First-principles data

* an isolated pair of neutral Fe and Te atoms, lowest electronic state found, relative to the separate atoms: scalar-relativistic MP2 (remark: not checked against measurements) energy relative to the separated atoms at R = 0.7 Å 645.5 eV, energy relative to the separated atoms at R = 0.8 Å 397.8 eV, energy relative to the separated atoms at R = 0.9 Å 252.3 eV, energy relative to the separated atoms at R = 1 Å 161.4 eV, energy relative to the separated atoms at R = 1.3 Å 40.88 eV, energy relative to the separated atoms at R = 1.4 Å 25.61 eV
* elementary step OH* + * → H* + O* on Rh(211) with 7.5 O/nm² pre-adsorbed, 1.07 nm² cell: harmonic transition-state theory on optB88-vdW//rev-vdW-DF2 (remark: the same calculation in rev-vdW-DF2 missed its lab check on clean surfaces' barriers) log10(kf/s⁻¹) at 200 °C 1.4, log10(kf/s⁻¹) at 300 °C 3.5, log10(kf/s⁻¹) at 400 °C 4.9, log10 of the site-normalized backward rate constant in s⁻¹ at unit coverages, 300 °C 10.8
* ferroelectric o-phase (Pca21) HfO2 (001) layer between two grounded Al (111) contacts, 8 cation planes thick, fcc Al strained to fit the film, abrupt single-domain model, polarization counted from cubic fluorite: TASK on r2SCAN+rVV10 geometries (remark: not checked against measurements; the electrode is strained by up to 7.3%) through-thickness electric field in the film (positive along P, negative against it) 0.8 MV/cm
* Pb-substituted m-phase ZrO2 (P21/c) with a Pb cation fraction of 3.12% and a compensating O-vacancy fraction of 1.56%, stress-free, one quasi-random Zr31PbO63 cell: HSE06 on r2SCAN+rVV10 geometries (remark: not checked against measurements) HOMO energy relative to the polar Pca2_1 phase, anion-aligned 0.09 eV, conduction band minimum relative to that of the polar Pca21 phase (aligned at the anions) -0.03 eV